According to HSE06, as a correction to r2SCAN+rVV10, a (1 0 0) slab of pyrochlore Gd2Zr2O7 (remark: a learned potential puts a cut that couldn't be used 0.79 J/m² lower) has a HSE06-calculated ionization energy (IE) of 3.30 eV and an EA (HSE06) of -1.25 eV.
According to HSE06, as a correction to r2SCAN+rVV10, the (100) surface of BaSrZnP2 (space group Cmc21) has a HSE06-calculated ionization energy (IE) of 3.59 eV and an EA (HSE06) of 2.30 eV.
At the HSE06, as a correction to r2SCAN+rVV10 level, the (001) surface of Ba2HgO2Cl2 (space group C2/m) shows a HSE06-calculated ionization energy (IE) of 6.45 eV and an EA (HSE06) of 1.40 eV.
According to HSE06, as a correction to r2SCAN+rVV10, a (0 0 1) slab of AgAl3P2Te2 (space group P-4m2, #115) has a HSE06-calculated ionization energy (IE) of 4.32 eV and an EA (HSE06) of 3.10 eV.
At the HSE06, as a correction to r2SCAN+rVV10 level, a (21-34) slab of La3ScO6 (space group R-3, #148) shows a HSE06-calculated ionization energy (IE) of 5.39 eV and a HSE06 electron affinity of the most stable surface of -0.29 eV.
At the HSE06, as a correction to r2SCAN+rVV10 level, the (101) surface of chalcopyrite CuGaS2 (space group I-42d) shows a HSE06-calculated ionization energy (IE) of 5.93 eV and an EA (HSE06) of 3.73 eV.
At the HSE06, as a correction to r2SCAN+rVV10 level, a (10-14) slab of CsDyS2 (space group R-3m, #166) (remark: 4f levels left out) shows a HSE06-calculated ionization energy (IE) of 4.98 eV and a HSE06 electron affinity of the most stable surface of 1.99 eV.
According to HSE06, as a correction to r2SCAN+rVV10, a (0 0 1) slab of LiCdBO3 (space group P-1, #2) (remark: about 0.3 eV less on a face of like energy) has a HSE06-calculated ionization energy (IE) of 6.99 eV and a HSE06 electron affinity of the most stable surface of 2.62 eV.
At the HSE06, as a correction to r2SCAN+rVV10 level, a (1 0 0) slab of SnGe4O9 (space group C2, #5) shows a HSE06-calculated ionization energy (IE) of 8.10 eV and a HSE06 electron affinity of the most stable surface of 3.43 eV.
At the HSE06, as a correction to r2SCAN+rVV10 level, the (010) surface of MgRuO4 (space group P2/c) shows a HSE06-calculated ionization energy (IE) of 7.14 eV and a HSE06 electron affinity of the most stable surface of 5.74 eV.
At the HSE06, as a correction to r2SCAN+rVV10 level, the (104) surface of La2CdO2Se2 (space group P42/nmc) shows a HSE06-calculated ionization energy (IE) of 5.27 eV and a HSE06 electron affinity of the most stable surface of 2.17 eV.
According to HSE06, as a correction to r2SCAN+rVV10, a (-1 1 1) slab of Cu2ZnSiSe2S2 (space group P1, #1) (remark: from the mean of two faces 0.7 eV apart; a learned potential puts a cut that couldn't be used 0.14 J/m² lower) has a HSE06-calculated ionization energy (IE) of 6.59 eV and a HSE06 electron affinity of the most stable surface of 4.15 eV.
According to HSE06, as a correction to r2SCAN+rVV10, the (010) surface of Hg2CdSeS2 (space group Imm2) (remark: about 0.3 eV less on a face of like energy) has a HSE06-calculated ionization energy (IE) of 6.22 eV and a HSE06 electron affinity of the most stable surface of 5.50 eV.
According to HSE06, as a correction to r2SCAN+rVV10, the (0001) surface of Ba5Ta4O15 (space group P-3m1) (against: ZnO) has a HSE06-calculated ionization energy (IE) of 5.85 eV and an EA (HSE06) of 1.33 eV.
According to HSE06, as a correction to r2SCAN+U+rVV10, a (01-12) slab of Mg2Ni2Ta2O9 (space group P-3c1, #165) has a HSE06-calculated ionization energy (IE) of 7.70 eV and an EA (HSE06) of 2.62 eV.
At the HSE06, as a correction to r2SCAN+U+rVV10 level, a (1 0 0) slab of orthorhombic NdCrO3 (against: GaAs) (remark: 4f levels left out) shows a HSE06-calculated ionization energy (IE) of 6.45 eV and an EA (HSE06) of 2.04 eV.